{"compound": "gaseous GeCp2", "system": "name: bis(cyclopentadienyl)germanium", "method": "binary-encounter-Bethe (BEB) theory on Hartree-Fock orbitals with an ωB97M-V threshold", "remark": "not checked against measurements", "total ionisation cross section σ_ion for 50 eV electrons [Å²]": 24.8, "total ionisation cross section σ_ion for 70 eV electrons [Å²]": 25.8, "total ionisation cross section σ_ion for 100 eV electrons [Å²]": 24.7, "total ionisation cross section σ_ion for 200 eV electrons [Å²]": 19.2, "total ionisation cross section σ_ion for 500 eV electrons [Å²]": 11.1, "total ionisation cross section σ_ion for 1000 eV electrons [Å²]": 6.68}
{"compound": "gaseous W(CO)5(NCMe)", "system": "name: (acetonitrile)pentacarbonyltungsten", "method": "binary-encounter-Bethe (BEB) theory on Hartree-Fock orbitals with an ωB97M-V threshold", "remark": "not checked against measurements; its ionization threshold is unsure; Hartree-Fock's electronic state may differ from DFT's", "total ionisation cross section σ_ion for 50 eV electrons [Å²]": 22.6, "total ionisation cross section σ_ion for 70 eV electrons [Å²]": 24.7, "total ionisation cross section σ_ion for 100 eV electrons [Å²]": 24.7, "total ionisation cross section σ_ion for 200 eV electrons [Å²]": 20.6, "total ionisation cross section σ_ion for 500 eV electrons [Å²]": 12.6, "total ionisation cross section σ_ion for 1000 eV electrons [Å²]": 7.76}
{"compound": "gaseous Ga(PH3)", "system": "name: (phosphine)gallium", "method": "binary-encounter-Bethe (BEB) theory on Hartree-Fock orbitals with an ωB97M-V threshold", "remark": "not checked against measurements", "total ionisation cross section σ_ion for 50 eV electrons [Å²]": 9.51, "total ionisation cross section σ_ion for 70 eV electrons [Å²]": 9.28, "total ionisation cross section σ_ion for 100 eV electrons [Å²]": 8.48, "total ionisation cross section σ_ion for 200 eV electrons [Å²]": 6.31, "total ionisation cross section σ_ion for 500 eV electrons [Å²]": 3.67, "total ionisation cross section σ_ion for 1000 eV electrons [Å²]": 2.26}
{"compound": "gaseous Co(CO)", "system": "name: carbonylcobalt", "method": "binary-encounter-Bethe (BEB) theory on Hartree-Fock orbitals with an ωB97M-V threshold", "remark": "not checked against measurements; Hartree-Fock's electronic state may differ from DFT's; spin-contaminated", "total ionisation cross section σ_ion for 50 eV electrons [Å²]": 5.53, "total ionisation cross section σ_ion for 70 eV electrons [Å²]": 5.90, "total ionisation cross section σ_ion for 100 eV electrons [Å²]": 5.94, "total ionisation cross section σ_ion for 200 eV electrons [Å²]": 5.20, "total ionisation cross section σ_ion for 500 eV electrons [Å²]": 3.45, "total ionisation cross section σ_ion for 1000 eV electrons [Å²]": 2.22}